Computed values

formula; space group; case; theory; result
SnC (tin carbide); Pnnm; -; PBE+D3(BJ); density of states within about 0.4 eV of the Fermi level 0.105 states/eV per atom
Bi3SbTe6; Pm; sheet, 1 layer; HSE06@PBE; calculated smallest direct gap 1.578 eV